{"compound": "Ba3Nb2Mo2O12", "space_group": "Fdd2, #43", "method": "r2SCAN meta-GGA", "volume [Å³/atom]": 13.8}